Calculated properties

PBEsol predicts that Sr3Ag2Zn2P4 [P-3m1] has a min. optical phonon freq. at Γ (imag. as negative) of 49.06 cm^-1.
PBEsol gives WNi₂ [Immm, orthorhombic] a min. optical phonon freq. at Γ (imag. as negative) of 144.0 cm^-1.
r2SCAN predicts that SnO2 [P21] has a min. optical phonon freq. at Γ (imag. as negative) of -34.19 cm^-1, an average high-frequency dielectric constant of 2.788 and a long-wavelength index of refraction (isotropic average) of 1.670. Experiment gives SnO2 (P42/mnm) an electronic permittivity of 4.1 (approximate value). Experiment gives SnO2 (tetragonal, P42/mnm) a refractive index of 1.997 (293 K).
LDA gives AgZn₂Ga [R3m, rhombohedral] a min. optical phonon freq. at Γ (imag. as negative) of 57.81 cm^-1.
HSE06 gives Ni₂CuSn [I4/mmm, tetragonal] (+1% (001) biaxial strain) (remark: doubtful: it relaxed to a cell whose proportions differ from the given one's by over 8%) a min. optical phonon freq. at Γ (imag. as negative) of 155.9 cm^-1.
BLYP gives Zr₂GaP [R-3m, rhombohedral] a min. optical phonon freq. at Γ (imag. as negative) of 137.8 cm^-1.
SevenNet-0 (machine-learned potential) predicts that K3F2Br [Immm] (+4.5% uniaxial strain along [100]) has a min. optical phonon freq. at Γ (imag. as negative) of 42.97 cm^-1.
r2SCAN gives Na₃AgI₃Br [Pm-3m, cubic] a min. optical phonon freq. at Γ (imag. as negative) of 25.02 cm^-1, an average high-frequency dielectric constant of 3.837, a long-wavelength index of refraction (isotropic average) of 1.959 and a birefringence n∥ − n⊥ relative to the optic axis of 0.000.
PET-OMAD-S (machine-learned potential) predicts that ordered Mg₀.₅Hg₀.₅S₀.₂₅Se₀.₇₅ [P3m1, trigonal] (-3% (10-10) biaxial strain) has a min. optical phonon freq. at Γ (imag. as negative) of 15.76 cm^-1.
MACE-MPA-0+D3(BJ) (machine-learned potential) predicts that CN [Pnnm, orthorhombic] (-0.5% axial strain in the [010] direction) has a min. optical phonon freq. at Γ (imag. as negative) of 283.8 cm^-1.
r2SCAN predicts that NaFeS₃ [R-3, rhombohedral] (biaxially strained by +2% in the (0001) plane, cell otherwise fixed) has a min. optical phonon freq. at Γ (imag. as negative) of 78.26 cm^-1.
PET-OMat-S (machine-learned potential) gives GaGeP [P3m1, trigonal] (sheared by +3% between the [0001] and [11-20] axes) a min. optical phonon freq. at Γ (imag. as negative) of 59.03 cm^-1.